Simulation summary

With r2SCAN, we obtain for Sc$_7$La in Fm$\bar{3}$m a bulk modulus of 47 GPa. With r2SCAN, we obtain for Sc4Pt3Al16 in P4/mmm a states at the Fermi level of 0.20 per eV per atom. Calculations on Al$_4$GaAg in P2/c with r2SCAN yield a theoretical band gap of 0.00 eV. Calculations on CdKSbBr$_6$ in P312 with r2SCAN+rVV10 shifted to the HSE06 gap yield an onset of direct absorption at 1 per μm of 3.65 eV, a theoretical onset above band gap of 0.00 eV, an onset of direct absorption at 10 per μm of 3.80 eV, a direct absorption at 589 nm of 0.00 per μm and an efficiency of an ideal solar cell 0.5 μm thick by direct absorption of 0.7 %.